CoNiGeSi [P21] by PBE -> unit cell dimension a 4.565 Å, b 4.589 Å, unit-cell parameter c 4.583 Å, mass per unit volume 7.552 g/cc, mean distance to the closest neighbouring atom 2.358 Å, ∠(a, c) of the conventional cell 90.91 degrees
In2GaAl2As5 [R3m], (11-20) surface, 6.2 Å film by LDA (remark: doubtful: it includes the strain energy of another functional's geometry) -> E_surf 0.8 J m-2
ordered Si0.5Ge0.5O2 [C222_1, orthorhombic] by PBEsol -> ε(0) 5
MgSiO3 [C2/m, monoclinic], neutral Va_Si defect, 30-site supercell by PBEsol (remark: doubtful) -> total spin moment m_s of the cell 2 μB
half-Heusler ScNiSb, (110) surface plane, 14.9 Å slab by PBEsol -> electron affinity χ 3.9 eV
lithium chromium oxide (LiCrO2) [C2/m, monoclinic] by PBE -> unit cell dimension a 4.944 Å, b 2.940 Å, unit-cell parameter c 5.130 Å
ordered W0.5Mo0.5N [Pmm2, orthorhombic], (100) surface plane, 12.8 Å slab by PBEsol -> E_surf 2.2 J m-2
magnesium nickel platinum boride (Mg3Ni18Pt2B6) [Immm, orthorhombic], dopants on nearby sites by r²SCAN -> pair association energy (negative favors association) 0.260 eV
zinc-blende ScN, neutral Va_Sc defect, 32-site supercell by r²SCAN -> total spin moment m_s of the cell 3 μB, largest local magnetic moment (spin contribution) 0.446 μB
BiSbSeTe2 [Pm, monoclinic], nanosheet, layer count 2 by r2SCAN+D3(BJ) -> theoretical E_gap 0.6 eV
Ir, (001) surface plane, 9.6 Å slab by PBE+rVV10L -> work function 5.7 eV [measured: work function 5.67 eV (fcc, single crystal, (001) face)]
Ru2Cu3Al5 [P4/mmm] by vdW-DF2 (remark: doubtful) -> mean density of states in a window of roughly ±0.4 eV centred on E_F 0.315 states/eV per atom
AgCuSn intermetallic [I4/mmm, tetragonal] by PBEsol -> mean density of states in a window of roughly ±0.2 eV centred on E_F 0.312 states/eV per atom
Mg2TiGeO6 [R3, rhombohedral] by HSE06 (remark: doubtful: it includes the strain energy of another functional's geometry) -> formation energy referenced to the R32 phases of MgGeO3 and MgTiO3 4.716 meV atom⁻¹
VTiSi4 [C2/m] by PBE (remark: doubtful: it includes the strain energy of another functional's geometry) -> E_f -0.4 eV atom⁻¹
Pb4S3Se [R-3m], (11-20) surface, 6.4 Å film by PBE -> electron affinity χ 4.2 eV
scandium lead tantalum oxide (ScPb2TaO6) [Pmm2, orthorhombic], Sn_Pb defect, on 1 of 8 sublattice sites by PET-OMAD-S (machine-learned potential) -> ΔE_sub 0.1 eV
Pd2AgSn2 intermetallic [P3m1, trigonal], (11-20) surface plane, 4.4 Å slab by r²SCAN (remark: doubtful) -> mean density of states in a window of roughly ±0.2 eV centred on E_F 0.452 states/eV per atom
copper indium scandium oxide (Cu2InScO4) [P-3m1, trigonal], (11-20) surface plane, 6.6 Å slab by PBE -> electron affinity χ 4.1 eV
Li2PdAl intermetallic [F-43m, cubic], (110) surface plane, 10.8 Å slab by PBE -> E_surf 1.0 J m-2
SnSi3O8 [C2] by r²SCAN -> theoretical E_gap 4.2 eV
hafnium niobium tantalum silicide (HfNbTa4Si12) [I222, orthorhombic] by PBEsol -> E_f -0.6 eV atom⁻¹
wurtzite MgTe, (10-10) surface plane, 12.0 Å slab by PBE -> E_surf 0.3 J m-2
TaNb2 intermetallic [Fmmm, orthorhombic] by PET-OMat-S (machine-learned potential) -> volume 18 A^3/atom